First-principles data

r2SCAN meta-GGA predicts that CuAl$_2$ [I4/mmm] (remark: doubtful) has a mean Fermi velocity ⟨v$_F$⟩ of 10.54 10⁵ m/s.
DFT (PBEsol) predicts that B2 TiRu [Pm-3m] (remark: doubtful) has a mean Fermi velocity ⟨v$_F$⟩ of 6.649 10⁵ m/s.
DFT (PBEsol) predicts that CdSb [P4/mmm] (remark: doubtful) has a mean Fermi velocity ⟨v$_F$⟩ of 10.04 10⁵ m/s.
DFT (PBEsol) gives L12 Pd$_3$Fe [Pm-3m] (remark: doubtful) a mean Fermi velocity ⟨v$_F$⟩ of 2.734 10⁵ m/s.
DFT (PBE) gives rock-salt CdSe a mean Fermi velocity ⟨v$_F$⟩ of 4.123 10⁵ m/s.
DFT (PBEsol) gives TiMoN2 [P-3m1] (on the lattice of ZrMoN2) a mean Fermi velocity ⟨v$_F$⟩ of 3.319 10⁵ m/s.
DFT (PBEsol) predicts that Hg$_3$Bi [Fm-3m] has a mean Fermi velocity ⟨v$_F$⟩ of 7.994 10⁵ m/s, an elastic constant C$_{11}$ of 43.01 GPa, an elastic constant C$_{12}$ of 58.89 GPa and an elastic constant C$_{44}$ of -13.57 GPa.
WC gives Mg [I4/mmm] (remark: doubtful) a mean Fermi velocity ⟨v$_F$⟩ of 10.42 10⁵ m/s.
DFT (PBEsol) predicts that EuGeN$_2$ [P3m1] (+1.2% uniaxial strain along [1-100]) has a mean Fermi velocity ⟨v$_F$⟩ of 0.946 10⁵ m/s, a largest local magnetic moment (spin contribution) of 6.372 μB, a strain energy per atom of 0.307 meV per atom and a σ$_{uniaxial}$ (tensile > 0) of 0.506 GPa.
LDA (VWN) predicts that CsCl-type ZnAg (remark: doubtful) has a mean Fermi velocity ⟨v$_F$⟩ of 14.19 10⁵ m/s.
DFT (PBE) predicts that CuIn [Pm-3m] (remark: doubtful) has a mean Fermi velocity ⟨v$_F$⟩ of 11.63 10⁵ m/s.
DFT (PBE) predicts that hcp Ni [P63/mmc] (remark: doubtful) has a mean Fermi velocity ⟨v$_F$⟩ of 2.073 10⁵ m/s.
DFT (PBE) gives NiAg$_3$ [Pmm2] (remark: doubtful) a mean Fermi velocity ⟨v$_F$⟩ of 4.275 10⁵ m/s.
rev-vdW-DF2 gives Ti [P6/mmm] a mean Fermi velocity ⟨v$_F$⟩ of 2.263 10⁵ m/s.
DFT (PBE) predicts that LaPb$_3$ [Pm-3m] (on the lattice of LaIn3) (remark: doubtful) has a mean Fermi velocity ⟨v$_F$⟩ of 5.978 10⁵ m/s.
revTPSS predicts that AlBNAs [P3m1] (on the lattice of AlBNP) (remark: doubtful) has a mean Fermi velocity ⟨v$_F$⟩ of 10.12 10⁵ m/s.
r²SCAN+D4 gives MgAg [R-3m] (remark: doubtful) a mean Fermi velocity ⟨v$_F$⟩ of 11.42 10⁵ m/s.
MS2 predicts that AlNi [R-3m] (remark: doubtful) has a mean Fermi velocity ⟨v$_F$⟩ of 6.369 10⁵ m/s.
DFT (PBEsol) predicts that PtCoO2 [R-3m] has a mean Fermi velocity ⟨v$_F$⟩ of 6.618 10⁵ m/s.
vdW-DF-cx gives NiCu [I4$_1$/amd] a mean Fermi velocity ⟨v$_F$⟩ of 1.980 10⁵ m/s.
WC gives α′-Ag$_3$In [Pm-3m] (+0.8% biaxial strain in the (111) plane) a mean Fermi velocity ⟨v$_F$⟩ of 11.71 10⁵ m/s.
DFT (PBE) predicts that NbWMo [P3m1] (-3% biaxial strain in the (0001) plane, other dimensions held) has a mean Fermi velocity ⟨v$_F$⟩ of 8.138 10⁵ m/s.
DFT (PBEsol) predicts that NiZnIn2 [P-3m1] (remark: doubtful) has a mean Fermi velocity ⟨v$_F$⟩ of 7.903 10⁵ m/s.
DFT (PBEsol) gives β′-NbRu a mean Fermi velocity ⟨v$_F$⟩ of 4.659 10⁵ m/s.
DFT (PBE) gives CrCo3 [R-3m] a mean Fermi velocity ⟨v$_F$⟩ of 2.570 10⁵ m/s, a spin polarization around the Fermi energy of -27.71 % and a largest local magnetic moment (spin contribution) of 1.620 μB.
DFT (PBEsol) gives Ir$_3$Pt [Pm-3m] (remark: doubtful) a mean Fermi velocity ⟨v$_F$⟩ of 4.637 10⁵ m/s.
DFT-LDA predicts that Ag$_3$Sb [Pm-3m] (remark: doubtful) has a mean Fermi velocity ⟨v$_F$⟩ of 10.65 10⁵ m/s.
DFT-LDA gives alpha-MnTe a mean Fermi velocity ⟨v$_F$⟩ of 2.325 10⁵ m/s and a largest local magnetic moment (spin contribution) of 2.619 μB. Experimentally, it has an ordered moment of 5 μB (NiAs type, for Mn).
DFT (PBEsol) predicts that B2 VMn (+5.4% shear strain between [001] and [110]) has a mean Fermi velocity ⟨v$_F$⟩ of 4.998 10⁵ m/s, a strain energy per atom of 10.59 meV per atom and a shear stress τ of 5.313 GPa.
AM05 gives LaIn$_3$ [Pm-3m] (remark: doubtful) a mean Fermi velocity ⟨v$_F$⟩ of 5.904 10⁵ m/s.
LAK predicts that TiNbN$_2$ [P4/mmm] (remark: doubtful) has a mean Fermi velocity ⟨v$_F$⟩ of 7.843 10⁵ m/s.
PBEsol+SOC gives AuCu3-type MgPd$_3$ (remark: doubtful) a mean Fermi velocity ⟨v$_F$⟩ of 3.398 10⁵ m/s.